DFT results

Within rev-vdW-DF2, AlH2(N(CH3)3)* on Al-terminated Al3Ta(110) is found to have a d_min(Al–Ta), adsorbate Al to surface Ta of 2.66 Å, a shortest bond from adsorbate Al to surface Al of 2.66 Å, a d_min(H–Al), adsorbate H to surface Al of 1.86 Å, a d(Al–N) in the adsorbate of 2.08 Å, a d(C–N) in the adsorbate of 1.49 Å and a longest intra-adsorbate Al-H bond length of 1.76 Å.